DFT results

r2SCAN run on B2 Ca1 O6 Zr1 (space group R-3, No. 148) finished: r2SCAN electronic dielectric constant = 3.29
r2SCAN run on As1 Sb3 Sn2 Zn2 (space group C2, No. 5) finished: r2SCAN electronic dielectric constant = 17.46
r2SCAN run on Al1 Ga3 O6 (space group R-3, No. 148) finished: r2SCAN electronic dielectric constant = 3.73
r2SCAN run on Mg3TeO6 (space group R-3) finished: r2SCAN electronic dielectric constant = 3.11